Simulation summary

compound  space group  case  method  result
orthorhombic ordered Sr₀.₅Ca₀.₅Sn  Pmma  (001) surface, slab: large  r²SCAN  meta-GGA (r2SCAN) adsorption energy for *H -0.001 eV; r2SCAN-calculated adsorption energy E_ads for CO -0.78 eV; r2SCAN adsorption energy of H relative to that of CO 0.78 eV
hexagonal praseodymium manganese copper arsenide (Pr₂Mn₃Cu₉As₇)  P-6  (21-31) surface  r²SCAN  meta-GGA (r2SCAN) adsorption energy for *H -0.69 eV; r2SCAN-calculated adsorption energy E_ads for CH₃ 0.33 eV; r2SCAN adsorption energy of H relative to that of CH₃ -1.02 eV
tetragonal YAg₄Al₂ intermetallic  I4/mmm  (110) surface  r²SCAN  meta-GGA (r2SCAN) adsorption energy for *H -0.368 eV; r2SCAN-calculated adsorption energy E_ads for CO -1.25 eV; r2SCAN adsorption energy of H relative to that of CO 0.89 eV
hexagonal CeCuAl intermetallic  P-62m  (11-21) surface  r²SCAN  meta-GGA (r2SCAN) adsorption energy for *H -0.75 eV; r2SCAN-calculated adsorption energy E_ads for CH₃ -0.07 eV; r2SCAN adsorption energy of H relative to that of CH₃ -0.69 eV